| formula | symmetry | functional | result |
|---|---|---|---|
| Ni2La3B2N3 | I4/mmm | DFT (r2SCAN) | r2SCAN work of adhesion to Ru(0001) 1.76 J/m2; r2SCAN wetting ratio with Ru(0001) 0.313 |
| CoHf3Si3 | C2/m | DFT (r2SCAN) | r2SCAN work of adhesion to Ru(0001) 4.00 J/m2; r2SCAN interface energy with Ru(0001) 0.71 J/m2; r2SCAN wetting ratio with Ru(0001) 0.71 |
| NiPr3Te | P21/m | DFT (r2SCAN) | r2SCAN work of adhesion to Ru(0001) 2.21 J/m2; r2SCAN interface energy with Ru(0001) 1.13 J/m2; r2SCAN wetting ratio with Ru(0001) 0.393 |
| Nb4B3C2 | Cmcm | DFT (r2SCAN) | r2SCAN work of adhesion to Ru(0001) 2.52 J/m2; r2SCAN interface energy with Ru(0001) 1.86 J/m2; r2SCAN wetting ratio with Ru(0001) 0.448 |